First-principles data

## trigonal Al2Ni2Ge (P-3m1)
r²SCAN results
volume: 13.5 Å³/atom

## hexagonal SrSmO4B (P-6m2)
r²SCAN results
density: 5.26 g/cm³

## tetragonal CaSrSi2N4 (I-4), gap: HSE06, wavelength: 589, thickness: 500
r2SCAN with independent particles and HSE06's gap results
electronic permittivity by independent particles: 4.38

## orthorhombic copper silver sulfide (Cmme)
r²SCAN results
hole mass in the heaviest direction: 0.964 mₑ
holes' distance to the next band at their edge: 0.02 eV
mean mass of the heavier carrier: 0.63 mₑ

## orthorhombic FeAgSe2 (Pna2_1)
r2SCAN+rVV10 results
density-of-states mass of the electrons: 6.59 mₑ
electron mass in the lightest direction: 2.49 mₑ
electron mass in the heaviest direction: 7.36 mₑ
electrons' distance to the next band at their edge: 0.02 eV
density-of-states mass of the holes: 0.61 mₑ
hole mass in the lightest direction: 0.41 mₑ

## Cs2Ge2O3 (I213)
r²SCAN results
net moment: 0.00 μB/atom

## tetragonal HgK2I2F2 (I4/mmm)
DD-r2SCANH with spin-orbit coupling results
computed band gap: 3.90 eV

## Sn9P8S (I4/mmm)
GGA-PBEsol results
net moment: 0.00 μB/atom